Computed values

* RbZnI3 (001) [C2/m], 5.8 Å thick film: r²SCAN E_vac − E_CBM 2.11 eV
* Y4PtZn2Al [R-3m], (11-20) surface, 9.9 Å film: HSE density of electronic states g(E) within roughly 0.2 eV on either side of the Fermi level 0.603 states/eV per atom
* SrScP (100) [P4/nmm], 10.4 Å thick film: HSE computed band gap 0.00 eV
* fergusonite lanthanum niobate, substitutional ruthenium on the niobium site, 25% Ru substitution: PBEsol+SOC total spin magnetic moment of the cell 1.03 μ_B, largest single-site spin moment (m_max) 0.627 μ_B, magnitude of the largest atomic orbital magnetic moment 0.029 μ_B
* tetragonal strontium molybdate, substitutional rhodium on the strontium site, sublattice concentration 1/4: HSE cell length a 5.319 angstrom, unit cell dimension c 12.33 angstrom, average distance from the impurity site to the 8 nearest atoms 2.593 angstrom, relative change in volume per atom -1.797 %
* Pd2Au5Ag [Pbam], substitutional cadmium on the silver site, sublattice concentration 1/4: r2SCAN-L (remark: doubtful: it includes the strain energy of another functional's geometry) energy of substitution -0.71 eV
* barium pyrovanadate [C2/m]: r2SCAN+rVV10 harmonic average of the effective mass of holes over crystal directions 2.715 mₑ
* Mg3Ga2GeO8 [Cm]: r²SCAN computed largest energy gap near the Fermi level 2.905 eV, computed E_gap (HOMO-LUMO) 2.905 eV
* InGa2Al3As6 [R3], substitutional silicon on the arsenic site (site 2 of 4), sublattice concentration 1/24: r²SCAN cell length a 7.016 angstrom, unit cell dimension c 20.00 angstrom, average distance from the impurity site to the 4 nearest atoms 2.446 angstrom, relative change in volume per atom 0.039 %
* dipotassium disulfide [P-62m], substitutional selenium on the sulfur site (site 1 of 2), sublattice concentration 1/18: LDA (remark: doubtful: it includes the strain energy of another functional's geometry) energy of substitution 0.31 eV
* KBH4 [P42/nmc], (001) surface, 6.5 Å film: GGA-PBEsol surface energy γ 0.12 J/m²
* SrCaRu2Pb4O12 [P-1]: SevenNet-l3i5 (machine-learned potential) transverse sound velocity v_t of the polycrystalline aggregate 2.062 km s⁻¹, Debye temperature Θ_D from the average sound velocity 279.9 K